crystal, system, theory, remark, result
"EtOH adsorbed on fluorinated monoclinic ZrO2(001), with 7.5 bridging F per nm²", "non-dissociative adsorption, θ = 0.93 nm⁻²", r2SCAN+rVV10, -, net Bader charge on the adsorbate 0.07 e; vacuum level shift on adsorption -0.69 eV
monoclinic hafnia, "beryllium replacing hafnium, charge -1, spin 1/2, about C1 symmetry, nucleus: Be with 3 O at 1.53 to 1.57 Å and 1 Hf at 2.59 Å, part of the defect, 3.21 Å from the atom with the most spin", HSE, this charge is never the stable one, principal ⁹Be hyperfine value (smallest in size) 0.38 MHz; principal ⁹Be hyperfine value (middle in size) -0.39 MHz; principal ⁹Be hyperfine value (largest in size) 0.44 MHz